First-principles data

Compound; Symmetry; System; Functional; Density [g/cm³]; Cohesive energy [eV/atom]; States at Fermi level [per eV per atom]
V2Ti2AlN3; P63/mmc; non-spin-polarized; DFT-r2SCAN; 5.20; 5.99; 0.562